DFT results

BaAgSb (P63/mmc) by DFT-HSE06 → net magnetic moment μ 0.00 μB/atom
SrCaCu2O4 (#123) by r²SCAN+rVV10 → net magnetic moment μ 0.00 μB/atom